At the rigid-ion Morse (force field) level, BaSrSnTiO6 in Pmmm (remark: without LO-TO splitting) shows a maximum zone-center phonon frequency (no LO-TO splitting) of 751 cm⁻¹.
According to GGA-PBE, rock-salt hafnium carbide in Fm3̄m, No. 225 ([001] axis strained uniaxially by -3%) (remark: without LO-TO splitting) has a maximum zone-center phonon frequency (no LO-TO splitting) of 531 cm⁻¹.